| compound | space group | functional | remark | result |
|---|---|---|---|---|
| Sr2HfZrO6 | Cm | SevenNet-0 (machine-learned potential) | - | shear modulus (Hill average) 42.61 GPa; Young's modulus (Hill average) 112.4 GPa; highest zone-centre vibration of the computed cell 637.5 cm⁻¹; energy of mixing from SrZrO3 and SrHfO3 in the C2/m structure -0.081 meV/atom; Poisson's ratio (Hill average) 0.319; longitudinal speed of sound in a polycrystal 5.287 km/s |
| SrCoS2O8 | C2/m | PET-OMat-S (machine-learned potential) | - | shear modulus (Hill average) 28.17 GPa; Young's modulus (Hill average) 71.95 GPa; Poisson's ratio (Hill average) 0.277; longitudinal speed of sound in a polycrystal 5.162 km/s; transverse speed of sound in a polycrystal 2.866 km/s; elastic Debye temperature 397.5 K |
| KGaH2 | Cmcm | DFT-PBEsol | - | shear modulus (Hill average) 12.42 GPa; Young's modulus (Hill average) 31.08 GPa; Poisson's ratio (Hill average) 0.251; longitudinal speed of sound in a polycrystal 3.780 km/s; transverse speed of sound in a polycrystal 2.179 km/s; elastic Debye temperature 277.0 K |
| Na2LiTl2Br5 | C2/m | PET-MAD-S 1.6 (machine-learned potential) | - | shear modulus (Hill average) 8.36 GPa; Young's modulus (Hill average) 21.96 GPa; highest zone-centre vibration of the computed cell 213.3 cm⁻¹; Poisson's ratio (Hill average) 0.314; longitudinal speed of sound in a polycrystal 2.534 km/s; transverse speed of sound in a polycrystal 1.321 km/s |
| RhNiSi2 | P4mm | SevenNet-l3i5 (machine-learned potential) | doubtful: it relaxed to a cell whose proportions differ from the given one's by over 8% | shear modulus (Hill average) 44.03 GPa; Young's modulus (Hill average) 121.4 GPa; elastic constant C11 219.0 GPa; elastic constant C12 208.5 GPa; elastic constant C13 113.2 GPa; elastic constant C33 214.5 GPa |
| Zn2PBr | P-4m2 | PET-OMAD-S (machine-learned potential) | - | shear modulus (Hill average) 20.98 GPa; Young's modulus (Hill average) 55.14 GPa; elastic constant C11 106.9 GPa; elastic constant C12 17.87 GPa; elastic constant C13 35.22 GPa; elastic constant C33 61.53 GPa |
| KSnH | Ama2 | PET-OMAD-S (machine-learned potential) | - | shear modulus (Hill average) 9.67 GPa; Young's modulus (Hill average) 23.82 GPa; Poisson's ratio (Hill average) 0.232; longitudinal speed of sound in a polycrystal 2.895 km/s; transverse speed of sound in a polycrystal 1.710 km/s; elastic Debye temperature 189.0 K |
| Al4AsP3 | Amm2 | PET-OMat-S+D3(BJ) (machine-learned potential) | - | shear modulus (Hill average) 44.66 GPa; Young's modulus (Hill average) 113.8 GPa; Poisson's ratio (Hill average) 0.274; Vickers hardness (empirical estimate) 6.744 GPa; longitudinal speed of sound in a polycrystal 7.230 km/s; transverse speed of sound in a polycrystal 4.033 km/s |
| TiFe4Au | F-43m | EAM (force field) | - | shear modulus (Hill average) 78.42 GPa; Young's modulus (Hill average) 206.9 GPa; elastic constant C11 280.5 GPa; elastic constant C12 145.8 GPa; elastic constant C44 86.79 GPa; Poisson's ratio (Hill average) 0.319 |
| SrSc2TiO6 | P-3m1 | PET-OMat-S (machine-learned potential) | - | shear modulus (Hill average) 40.35 GPa; Young's modulus (Hill average) 110.0 GPa; elastic constant C11 170.9 GPa; elastic constant C12 100.7 GPa; elastic constant C13 115.4 GPa; elastic constant C33 220.1 GPa |
| NaLiIn2O4 | I-4 | MACE-MPA-0 (machine-learned potential) | - | shear modulus (Hill average) 22.56 GPa; Young's modulus (Hill average) 60.28 GPa; highest zone-centre vibration of the computed cell 568.9 cm⁻¹; Poisson's ratio (Hill average) 0.336; longitudinal speed of sound in a polycrystal 4.511 km/s; transverse speed of sound in a polycrystal 2.243 km/s |
| Ba3Ga2WO9 | P-3m1 | DFT-PBEsol | - | shear modulus (Hill average) 68.78 GPa; Young's modulus (Hill average) 178.9 GPa; elastic constant C11 271.1 GPa; elastic constant C12 101.6 GPa; elastic constant C13 74.69 GPa |